Calculated properties

Task: estimate the r2SCAN-D4/SMD//B3LYP-D4 result for the aqueous cleavage of the Zr-O bond of Zr(OH)3-OZr(OH)3 (a cluster model of ZrO2) by oxalic acid (3 further explicit waters, etchant at 1 mol/L, a path on which the metal first binds the new group) (remark: this method missed its lab check; includes the metal's uptake of water; the metal may hold too few waters; forms with a further bridge, which can be much lower, were left out).
Answer: Gibbs energy of the reactant complex relative to the separated reactants (25 °C) -87.4 kJ/mol, Gibbs energy of the first intermediate relative to the separated reactants (with the bond whole and a new group other than water on the metal, 25 °C) -114.7 kJ/mol, Gibbs energy of the second transition state relative to the separated reactants (Zr-O forms, 25 °C) -107.0 kJ/mol, Gibbs energy of the second intermediate relative to the separated reactants (with the bond whole and a new group other than water on the metal, 25 °C) -146.2 kJ/mol, Gibbs energy of the third transition state relative to the separated reactants (Zr-O breaks, 25 °C) -103.8 kJ/mol and Gibbs energy of the product complex relative to the separated reactants (25 °C) -141.2 kJ/mol

Task: estimate the r²SCAN result for an interstitial Co in PSG, P/Si = 0.125 (charge -1, mean over cells' lowest sites) (remark: this method missed its lab check; the glass is a bond-switching model).
Answer: distance from Co to its nearest atom 1.86 Å

Task: estimate the ωB97M-V/SMD//B3LYP-D4 with 12 explicit outer waters result for [Ge(H2PO4)2(OH)3(H2O)]⁻ dissolved in water (octahedral, singlet, ligand bound by 2 phosphoryl O, protonated at phosphoryl O ×4; ligand, in any protonation state: phosphate).
Answer: total intrinsic atomic orbital charge on the outer waters -0.02 e

Task: estimate the ωB97X-D3(BJ) result for the reactant complex for gas-phase abstraction from IrH(CO)4 by atomic oxygen to give Ir(CO)4 and OH (triplet).
Answer: entropy at 298 K and 1 bar relative to the separated reactants -100.0 J/(mol K), Ir-O distance (additional bond between the two reactants) 2.57 Å, Ir-O Mayer bond order (additional bond between the two reactants) 0.28, total Hirshfeld charge on the first reactant's atoms 0.24 e and net spin population on the first reactant's atoms 0.42

Q: What does binary-encounter-Bethe (BEB) theory on G0W0 levels//ωB97X-D3(BJ) give for gaseous Pt(PF3) (name: (trifluorophosphine)platinum) (remark: not checked against measurements)?
A: The electron-impact ionization rate coefficient (Maxwellian electrons, kT = 2 eV) is 6.1e-16 m³/s, the electron-impact ionization rate coefficient (Maxwellian electrons, kT = 3 eV) is 4e-15 m³/s, the electron-impact ionization rate coefficient (Maxwellian electrons, kT = 5 eV) is 2.1e-14 m³/s and the electron-impact ionization rate coefficient (Maxwellian electrons, kT = 10 eV) is 9.7e-14 m³/s.

Task: estimate the r²SCAN result for a complex of interstitial oxygen and an aluminum-for-yttrium substitution (O_{i}–Al_{Y}) in cubic yttrium oxide (charge 0, C1 symmetry).
Answer: bond length O-O (at the defect) 1.487 Å, mean distance from Al to 2 O neighbours (for the defect's Al) 1.859 Å and net spin moment 0 μB

Task: estimate the HSE06-D3(BJ)//r2SCAN+rVV10 result for the etch step *ZnF2 + *O + HF(g) + HF(g) → *ZnF2-F + *O-H + HF(g), where F is shared with Zn and Zn (HF splitting its H-F bond over ZnF2 and O, with a second HF as the proton's relay) on fluorinated wurtzite ZnO(0001), with 5.6 bridging F per nm² (1.08 nm² cell) (remark: not checked against measurements; other bonds change too; the polar slab has an unscreened field; the product isn't quite the equation's).
Answer: reaction energy (from the separated reactants to the separated products) -0.73 eV, reaction energy (from the separated reactants to the adsorbed products, before desorption) -1.53 eV and desorption energy of the gaseous product 0.80 eV

Q: What does binary-encounter-Bethe (BEB) theory on G0W0 levels//ωB97X-D3(BJ) give for gaseous RhF(CO)2 (name: dicarbonylfluororhodium) (remark: not checked against measurements)?
A: The peak total electron-impact ionization cross section is 12.7 Å² and the electron energy at the peak of the ionization cross section is 94 eV.

Q: What does r2SCAN molecular dynamics give for one impact of a neutral 15 eV Ar atom on surface obtained by adding 13.5 F atoms per nm² to pristine Si(100) with tilted dimers in p(2×2) order (incident along the normal, on a line that passes 0.72 Å from F 1.0 Å above the top and 1.81 Å from Si 0.2 Å below the top, slab at 0 K) (remark: one trajectory, not a mean)?
A: The greatest depth of the Ar (below the host's highest atom, negative above it) is -1.29 Å, the closest approach of the projectile to any F atom is 1.71 Å, the closest approach of the projectile to any Si atom is 2.98 Å, the greatest recoil energy of any of the slab's Si atoms is 4.53 eV and the greatest recoil energy of any of the slab's F atoms is 3.27 eV.

Task: estimate the GGA-PBEsol result for the band of the scissor of NH2 bonded to two Ru (2 modes per cell) at the reacting site after the step N2H4 → NH2* + NH2* (N2H4 dissociates at its N-N bond) on clean (0001) surface of ruthenium (1.0 nm² cell) (remark: such values missed their lab check in r2SCAN+rVV10; the product may have lower forms).
Answer: harmonic wavenumber (intensity-weighted mean) 1468 cm-1

Task: estimate the HSE result for a complex of a silicon-for-aluminum substitution and a calcium-for-aluminum substitution (Si_{Al}–Ca_{Al}) in α-alumina (R-3c) (charge -1, spin 1/2, about C1 symmetry, nucleus: O with 1 Si at 1.72 Å and 3 Al at 1.90 to 2.06 Å, 1.72 Å from the atom with the most spin) (remark: this charge is never the stable one).
Answer: principal ¹⁷O hyperfine value (smallest in size) -68.5 MHz, principal ¹⁷O hyperfine value (middle in size) -69.0 MHz, principal ¹⁷O hyperfine value (largest in size) -88.0 MHz and core-polarization part of the isotropic ¹⁷O hyperfine coupling 3.49 MHz

Q: What does HSE give for Hf on Al's site next to Zr on Al's site in wurtzite AlN (P63mc) (charge -1, spin 1/2, about Cs symmetry, nucleus: N with 3 Al at 1.87 to 1.88 Å, 1 Hf at 2.14 Å and 1 Zr at 2.67 Å, 2.67 Å from the atom with the most spin)?
A: The isotropic ¹⁴N hyperfine coupling a is 0.88 MHz, the axial ¹⁴N hyperfine coupling b (A∥ = a + 2b) is 1.64 MHz, the quadrupole coupling eQVzz/h of ¹⁴N is -1.06 MHz, the field-gradient asymmetry η is 0.74, the net spin on the atom (in its Voronoi cell) is 0.053 electrons and the net s spin on the atom (in its PAW sphere) is 0.001 electrons.

Q: What does r²SCAN give for an O atom (bonded to 1 In and 2 Ga; 3.60 Å from the defect) at interstitial H (charge -1; as a hydroxyl; nearest metals Ga at 2.6 Å, In at 2.7 Å, Ga at 2.8 Å, Ga at 3.1 Å and Ga at 3.2 Å) in amorphous indium gallium oxide with an atomic In:Ga ratio of 1:5 (remark: such values missed their lab check; a learned potential made the glass; metals trap two of the electrons, and in HSE06 such forms are almost never as stable as charge +1; includes a lasting rearrangement of the glass)?
A: The quadrupole coupling C_Q of ¹⁷O is 4.55 MHz and the field-gradient asymmetry η is 0.28.

Task: estimate the r2SCAN on r2SCAN+rVV10 geometries result for a surface Hf atom (bonded to 6 O; 2.3 Å below the adsorbate-free surface's top heavy atom) beside intact adsorbed hexafluoroacetylacetone (enol) on hydroxylated monoclinic HfO2(-111), with 2.3 terminal OH, 2.3 bridging OH and 2.3 H2O per nm² (coverage 0.76 per nm²) (remark: at best metastable, as a reacted form is lower; a bond of the surface opens).
Answer: Bader charge of Hf (ground state) 2.62 e and Bader charge of Hf (with the core hole, counting its charge) 2.76 e

Q: What does RPBE//rev-vdW-DF2 give for the reaction CO2* → CO* + O* on Si-terminated Mo3Si(110) precovered with 3.0 CO per nm² (1.35 nm² cell) (remark: not checked against measurements)?
A: The reaction energy (each species adsorbed separately) is -1.21 eV.

Task: estimate the HSE06 on r2SCAN geometries result for interstitial oxygen at the 30° Shockley partial with an gallium core in gallium arsenide (F-43m) (Burgers vector 1/6⟨112⟩, line along ⟨110⟩, glide plane (111), core structure: glide set, with its core atoms paired along the line, one defect per 16.0 Å of line) (remark: not checked against measurements).
Answer: most stable charge state (at the core, Fermi level at mid-gap) 0.00 e, most stable charge state (in the bulk, Fermi level at mid-gap) 0.00 e and transition level above the bulk valence band (0/-2, in the bulk) 1.26 eV

Task: estimate the r²SCAN result for an O atom (bonded to 1 In, 1 Ga and 2 Zn; 2.91 Å from the defect) at an O vacancy holding one H (charge -1; as H on metal; the missing O was bonded to 1 In, 1 Ga and 2 Zn; nearest metals In at 1.7 Å, Zn at 2.1 Å, Zn at 2.2 Å, Ga at 2.6 Å and Ga at 3.5 Å) in amorphous In-Ga-Zn-O (In:Ga:Zn = 1:1:2) (remark: such values missed their lab check; a learned potential made the glass; metals trap two of the electrons, and in HSE06 such forms are almost never as stable as charge +1).
Answer: quadrupole coupling C_Q of ¹⁷O 4.28 MHz and field-gradient asymmetry η 0.39

Q: What does r²SCAN give for the argon interstitial (Ar_{i}) in α-aluminum fluoride (R-3c) (remark: this charge state isn't settled)?
A: The Bader charge of the Ar atom (defect charge +2) is 0.47 e.

Task: estimate the rev-vdW-DF2 result for conversion of Al(CH3CH(CH2)CH3)2(CH2CHCH2)* to Al(CH3CH(CH2)CH3)2* + CH2CHCH2* on the Al-terminated (10-11) facet of Ni2Al3 (remark: this method missed its lab check).
Answer: activation barrier from the adsorbed reactant 0.06 eV and energy of the transition state relative to the gas-phase reactant -2.38 eV

Task: estimate the HISS result for a Si dangling bond (backed by one Ge, one O and one Si) with added O near the interface of HfO2/SiO2 on Si0.5Ge0.5(001) strained to Si (0.6 Å into the Si0.5Ge0.5 from interface 1, the upper (001) face of Si0.5Ge0.5 against SiO2) (remark: one site in one model; the site was built around H, so may be tight; a lower structure may be missing; the passivant also bonds to other atoms; not checked against measurements).
Answer: binding energy (positive if bound) relative to a free O atom (charge -1 before and after) 8.36 eV, binding energy (positive if bound) relative to a free O atom (Fermi level at the VBM of Si0.5Ge0.5) 7.18 eV, binding energy (positive if bound) relative to a free O atom (Fermi level at mid-gap of Si0.5Ge0.5) 7.73 eV and binding energy (positive if bound) relative to a free O atom (Fermi level at the CBM of Si0.5Ge0.5) 8.22 eV

Q: What does r2SCAN+rVV10//rev-vdW-DF2 give for the reaction AlH(CH3)2* → AlH(CH3)* + CH3* on Al-terminated RuAl(100) precovered with 2.5 Me-amd per nm² (1.61 nm² cell, Me-amd: N,N'-dimethylacetamidinate) (remark: the same calculation in rev-vdW-DF2 missed its lab check on clean surfaces' barriers; the clean surface's cell may differ in width)?
A: The energy of the transition state less that on the clean surface, both relative to the gas is 0.59 eV.

Q: What does harmonic transition-state theory on RPBE//rev-vdW-DF2 give for HCHO* → HCO* + H* on Rh(111) at a MeCp precoverage of 1.9 nm⁻² (1.57 nm² cell)?
A: The log10 of the forward rate constant in s⁻¹ (200 °C) is 12.2, the log10 of the forward rate constant in s⁻¹ (300 °C) is 12.4, the log10 of the forward rate constant in s⁻¹ (400 °C) is 12.5 and the log10 of the backward rate constant in s⁻¹ (300 °C, per site at unit coverages) is 8.0.

Q: What does PBEsol on HSE06 geometries give for Be on Ga's site next to In on Ga's site in β-Ga2O3 (C2/m) (charge +1, spin 1, on the Ga site with 4 O at a mean 1.84 Å and the Ga site with 6 O at a mean 2.00 Å, about C1 symmetry, nucleus: Ga with 4 O at 1.82 to 1.93 Å, 3.2 Å from the atom with the most spin) (remark: the isotropic part lacks core polarization)?
A: The isotropic ⁶⁹Ga hyperfine coupling a is -28.3 MHz and the axial ⁶⁹Ga hyperfine coupling b (A∥ = a + 2b) is 0.62 MHz.

Task: estimate the r2SCAN+rVV10 result for a single Ni adatom at a triangular-microfacet step edge (B step) on the (111) face of Au (remark: this method missed its lab check on metal adatoms; probably depends on the cell's size; one such structure, met by chance).
Answer: adsorption energy from the free atom, once it has entered or rearranged the surface -3.780 eV